DFT results

According to PBEsol ΔSCF on r2SCAN+rVV10 geometries, chlorinated α-Al2O3(0001), with 5.1 terminal Cl and 5.1 bridging OH per nm² (remark: its lab check passed, but had no case like this) has a BE(O 1s) relative to E_vac for interior atoms ~6 Å beneath the surface (single-line experimental calibration) of 538.04 eV.
At the r2SCAN+rVV10 level, a free-standing (100) slab of tetragonal (P42/nmc) ZrO2 with 8 cation layers (indexed with a = 3.6 Å, b = 3.6 Å, c = 5.2 Å, (2×1) surface cell, unpassivated) (remark: not checked against measurements; the film left that phase as it relaxed, and what it became depends on the search) shows an excess normal force per unit width per face along the 10.41 Å cell edge (positive in tension) of -6.45 N/m, an excess in-plane normal force per unit width per face perpendicular to the 10.41 Å cell edge (positive in tension) of 8.86 N/m and a magnitude of the excess shear force per unit length per face along the 10.41 Å cell edge of 0.04 N/m.
At the RPBE level, ruthenium monosilicide in Pm-3m, cubic (under uniaxial tension along [111], all other stress components relaxed) (remark: not checked against measurements; in r2SCAN an instability sets in before the peak) shows an engineering tensile strain at peak stress of 27.5 %.
At the DFT-HSE06 level, O_N-V_Al in aluminum nitride (charge 0, spin 1, about Cs symmetry, nucleus: Al with 4 N at 1.88 to 1.89 Å, 1.88 Å from the atom with the most spin, mean of 2 alike) (remark: the isotropic part lacks core polarization) shows a smallest-magnitude principal value of the ²⁷Al hyperfine tensor of -10.3 MHz, a principal ²⁷Al hyperfine coupling of second-largest magnitude of -12.5 MHz and a largest-magnitude principal value of the ²⁷Al hyperfine tensor of -12.9 MHz.
At the DFT-PBEsol level, the band of the rock of CH3 bonded to O (4 modes per cell) at the reacting site after the step O-H* + Si(nPr)(OMe)3 → O-Si(nPr)(OMe)2* + MeOH on (101) surface of α-cristobalite SiO2 with 4.9 Q³ silanols/nm² (in-plane cell area of 1.6 nm²) (remark: not checked against measurements; the product may have lower forms) shows an integrated IR absorption intensity per cell, polarised along the surface normal of 45 km/mol.
According to DFT-r2SCAN, an ordered alloy with boron at a site fraction x = 1/8 on the gallium sublattice of gallium arsenide in F-43m, cubic (cell formula Ga7BAs8, SG F-43m, charge 0, shear plane (111), shear direction [11-2], other σij = 0) has a strain energy at 1.4% shear strain of 0.6 meV atom⁻¹, a strain energy at 3.5% shear strain of 3.5 meV atom⁻¹, a strain energy at 7% shear strain of 13.3 meV atom⁻¹, a strain energy at 10.5% shear strain of 28.7 meV atom⁻¹, a strain energy at 14% shear strain of 48.9 meV atom⁻¹ and a strain energy at 17.5% shear strain of 73.1 meV atom⁻¹.
According to LAK on r2SCAN geometries, an O atom (neighbours In at 2.05 Å (which has 5 O), In at 2.15 Å (5 O), In at 2.16 Å (6 O); 3.01 Å from the defect) at an O vacancy (charge +1; the missing O was bonded to 2 In and 1 Ga; nearest metals In at 1.8 Å, In at 2.1 Å, Ga at 2.3 Å, In at 3.0 Å and Ga at 3.4 Å) in amorphous oxide with a metal composition of In:Ga:Zn = 3:2:1 (remark: not checked against measurements; a learned potential made the glass; it may ionize in a larger cell; this form is never the stable one in HSE06) has a one-third of the trace of the ¹⁷O hyperfine tensor of -52.9 MHz, a ¹⁷O hyperfine tensor eigenvalue closest to zero of -46.5 MHz, an intermediate-magnitude ¹⁷O A-tensor principal component of -46.7 MHz and a principal ¹⁷O hyperfine coupling constant of largest magnitude of -65.4 MHz.
At the r2SCAN+rVV10 level, a free-standing (211) film of 3 cation layers cut from antipolar orthorhombic (Pbca) Hf0.5Zr0.5O2 (indexed on a 10.0 × 5.2 × 5.1 Å cell, Hf and Zr in alternate planes, bare) (remark: not checked against measurements; the k-mesh can miss a band edge) shows an ionisation energy (mean of both faces) of 7.03 eV, an Eea averaged over the two sides of 2.99 eV and a theoretical bandgap energy (counting any surface states) of 4.0 eV.
At the r2SCAN+rVV10 with spin–orbit coupling level, Sc_Mo in free-standing monolayer 2H-MoS2 (remark: such values missed their lab check) shows a charge-state transition level (1+/0) referenced to the VBM of -0.19 eV, a charge-state transition level (1+/0) under the CBM of 1.91 eV, a Fermi-level position of the +1/0 charge-state transition, with the vacuum level as zero of -6.31 eV, a charge-state transition level (0/1-) referenced to the VBM of 0.73 eV, a charge-state transition level (0/1-) under the CBM of 0.99 eV and a Fermi-level position of the 0/-1 charge-state transition, with the vacuum level as zero of -5.39 eV.
According to PBEsol on HSE06 geometries, P_O in zinc oxide (charge 0, spin 1/2, about C1 symmetry, nucleus: O with 4 Zn at 1.96 to 1.98 Å, 3.29 Å from the atom with the most spin) has a ¹⁷O Fermi contact term of -6.99 MHz, a ¹⁷O dipolar hyperfine coupling T (A∥ = a_iso + 2T) of -4.87 MHz, an electric quadrupole interaction constant eQV_zz/h of O-17 of -0.72 MHz and a Voronoi atomic spin population ρ of 0.030 electrons.
According to LAK on r2SCAN geometries, an O atom (bonded to 2 In, 1 Ga and 1 Zn; to 1 In, 1 Ga and 1 Zn without the defect; 3.18 Å from the defect) at an O vacancy (charge 0; the missing O was bonded to 2 In and 2 Zn; nearest metals Zn at 1.6 Å, Zn at 1.9 Å, In at 2.1 Å, In at 2.5 Å and Ga at 3.4 Å) in amorphous oxide with a metal composition of In:Ga:Zn = 2:1:1 (remark: such values missed their lab check; a learned potential made the glass) has an oxygen-17 quadrupolar coupling C_Q of -3.00 MHz.
According to DFT-r2SCAN, interstitial Ir in amorphous Ta4N (largest-void insertion with ionic relaxation, mean of the per-site values) (remark: not checked against measurements; a learned potential made the glass) has an E_sol vs. bulk Ir of -1.39 eV.
According to ωB97M-V/SMD//B3LYP-D4 with no outer waters, aqueous-phase [Ni(C2H2O2S)(H2O)4] (octahedral, triplet, ligand bound by 1 carboxyl O and 1 thiol S; ligand, in any protonation state: thioglycolate) has a HOMO eigenvalue of -7.854 eV, a LUMO energy (may be a diffuse state) of 0.527 eV, a ΔE_solv (continuum model) of -237.9 kJ mol⁻¹ and a dipole moment μ of 20.33 D.
At the r2SCAN-D4//ωB97X-D3(BJ) level, the gas-phase dissociative electron attachment e⁻ + SiH3(hfac) → SiH2(hfac) + H⁻ (hfac: hexafluoroacetylacetonato) (remark: not checked against measurements) shows a thermodynamic threshold energy at 0 K of 0.83 eV.
According to PBE0-D3(BJ)//ωB97X-D3(BJ), the gas-phase dissociative electron attachment e⁻ + MoCpH → MoH⁻ + Cp (remark: not checked against measurements; a ground state's spin is unsure) has a thermodynamic threshold energy at 0 K of 2.59 eV.
According to scalar-relativistic Hartree-Fock, an isolated neutral Cl–Zn atom pair (ΔE = E_pair − ΣE_atom, lowest electronic state identified) (remark: not checked against measurements) has an interatomic potential at 1.1 Å of 47.34 eV, an interatomic potential at 1.2 Å of 30.80 eV, an interatomic potential at 1.3 Å of 19.52 eV, an interatomic potential at 1.4 Å of 11.84 eV, an interatomic potential at 1.5 Å of 6.665 eV and an interatomic potential at 1.6 Å of 3.235 eV.
At the r2SCAN+rVV10 level, the band of the symmetric N-H stretch of weakly hydrogen-bonded NH2 bonded to Si (2 modes per cell) at the reacting site after the step N-H* + Hf(MeCp)2Me(OMe) → N-Hf(MeCp)2(OMe)* + CH4 on β-Si3N4(0001) surface terminated with 6.0 NH2 and 6.0 NH per nm² (in-plane cell area of 1.5 nm²) (remark: not checked against measurements; the product may have lower forms) shows an integrated IR absorption intensity per cell, polarised along the surface normal of 13 km/mol.
According to ωB97M-V//r2SCAN+rVV10, the reaction Ga* + F* + Hdmae(g) → Ga(dmae)* + HF(g) (dmae = 2-dimethylaminoethoxide) at a top Ga atom (originally bonded to 3 F and 2 O) on fluorinated β-Ga2O3(010), with 11.6 F per nm² (1.37 nm² cell) (remark: not checked against measurements; the surface is metastable, as it has a lower form) has an energy change on ligand uptake of -1.70 eV.
At the DFT-r2SCAN level, V_N near the interfaces of Si3N4 on polar-terminated Al0.25Ga0.75N (Si3N4/Al0.25Ga0.75N interface #2 (N-polar, (000-1)), 2.3 Å on the amorphous Si3N4 side, bonded to 3 Si) (remark: one site in one model; a metastable level in HSE06; the glass itself may hold the carrier; a nearby site is lower; a lower state of another sort isn't counted; the defect moves or rebonds away from this site; the same calculation in HSE06 missed its lab check) shows a Fermi level position above the Al0.25Ga0.75N VBM where the stable charge state changes between +1 and 0 of 2.44 eV.
At the r2SCAN+rVV10 level, the 180° domain wall on the (10-10) plane in wurtzite Ga0.750Y0.250N (IDB*-type inversion domain wall (zigzag), one random occupation of a 216-site cell) (remark: not checked against measurements) shows an EDW of 172 mJ/m² and a mean Eb for domain wall motion by one step, wall kept flat of 383 mJ/m².
At the RPBE//r2SCAN+rVV10 level, initially bare bixbyite Y2O3(111), after adsorbing 4.6 HCl per nm² (1.94 nm² cell) (remark: a rebuilt layer, which a real surface needn't reach) shows an E_vac(modified) − E_vac(unmodified), each relative to the potential deep in the slab of 0.80 eV.
At the transition-state theory on ωB97M-V//PBE0-D3(BJ) level, the gas-phase reaction AlCl2(NiPr2) → AlCl2(NHiPr) + propene (remark: not checked against measurements) shows a log10(k∞/s⁻¹) at 200 °C of -18.9, a log10(k∞/s⁻¹) at 300 °C of -13.2 and a log10(k∞/s⁻¹) at 400 °C of -9.2.
At the optB88-vdW//rev-vdW-DF2 level, the loss of one N atom from adsorbed NBN to the Mo(110) surface, leaving BN* and N* (remark: not checked against measurements) shows a ΔEr (each adsorbed species calculated separately) of -0.24 eV.
According to ωB97M-V/SMD//B3LYP-D4, the second transition state in the aqueous cleavage of the Ga-P bond of Ga(OH)2(H2O)-PH2 (a cluster model of GaP) by HF (2 further explicit waters, etchant at 1 mol/L, a path on which the metal first binds the new group; at this point: H transfer) has a Wiberg bond index of the Ga–P bond to the leaving group of 0.78, a central Ga atomic charge (IAO) of 1.22 e and an intrinsic atomic orbital (IAO) charge of the departing phosphorus of 0.02 e.